PET-OMat-S (machine-learned potential) predicts that HfTa2C3 (space group #63) has a volume of 11.6 Å3/atom.

MACE-MPA-0+D3(BJ) (machine-learned potential) gives ordered PbZr0.5Ti0.5O3 (space group #38) a volume of 13.9 Å3/atom.

PBE+D3(BJ) predicts that SnPtS2Se2 (space group #6) has a volume of 21.3 Å3/atom.

MACE-MPA-0+D3(BJ) (machine-learned potential) gives Li2TaNbO6 (space group R3) a volume of 10.7 Å3/atom.